Simulation summary

At the PBEsol level, SrWF6 (R-3m) (remark: without LO-TO splitting) shows a highest phonon wavenumber at q = 0 (without LO–TO splitting) of 632 1/cm.
According to PET-MAD-S 1.6 (machine-learned potential), Pd3Al (Fm-3m) (remark: without LO-TO splitting) has a highest phonon wavenumber at q = 0 (without LO–TO splitting) of 222 1/cm.